{"compound": "Be5C4Sc2", "space_group": "No. 194", "method": "r2SCAN", "net magnetic moment μ [μ_B/atom]": 0.0}
{"compound": "Fe3Ga2GeIr3Ti3", "space_group": "No. 44", "system": "double counting: fixed, bands: pbesol, kelvin: 600", "method": "PBEsol+DMFT at 600 K with a fixed double counting, paramagnetic", "gap in the paramagnetic DMFT spectral function [eV]": 0.0, "DMFT quasiparticle mass enhancement m*/mb": 1.80, "DMFT Sommerfeld coefficient per mole of formula units [mJ/(mol K²)]": 37.3, "maximum single-axis long-lived local moment of the paramagnetic phase from DMFT [Bohr magnetons]": 0.62, "largest unscreened (instantaneous) local moment along one axis within DMFT [Bohr magnetons]": 1.77}
{"compound": "BCuO2", "space_group": "No. 82", "method": "r2SCAN", "V/N [A^3/atom]": 12}
{"compound": "Bi2In3Li3", "space_group": "No. 166", "method": "r2SCAN", "net magnetic moment μ [μ_B/atom]": 0.0}
{"compound": "HfInTe5Y", "space_group": "No. 1", "method": "r2SCAN+rVV10", "density [g/cc]": 6.15, "decomposition energy ΔEd (compound minus competing phases) [meV atom⁻¹]": 46, "cohesive energy [eV per atom]": 4.25, "density of states at the Fermi energy [per eV per atom]": 0.13}
{"compound": "Lu2Fe4GeSiC2", "space_group": "Amm2", "method": "r2SCAN", "V/N [A^3/atom]": 13}
{"compound": "Cu3Mo2O10", "space_group": "No. 14", "method": "r2SCAN+U", "ΔEf [eV per atom]": -1.2}
{"compound": "Y2MgRuO6", "space_group": "P21/m", "method": "r2SCAN", "remark": "the magnetic order is undecided", "largest site-resolved magnetic moment [Bohr magnetons]": 1.17, "spontaneous magnetization [T]": 0.00, "energy of the lowest non-ferromagnetic order relative to the ferromagnetic state [meV per magnetic atom]": -0.5}
{"compound": "Ge7Zr", "space_group": "No. 74", "method": "r2SCAN", "ΔEf [eV per atom]": -0.1}
{"compound": "SrTe", "space_group": "P63/mmc", "method": "r2SCAN", "shear modulus [GPa]": 21, "E-modulus [GPa]": 53}
{"compound": "Al4CeNi", "space_group": "No. 63", "method": "r2SCAN", "ΔEf [eV per atom]": -0.6}
{"compound": "Ge2SeS", "space_group": "P21/m", "system": "(201) surface", "method": "r2SCAN+rVV10", "specific surface energy [J/m2]": 0.3}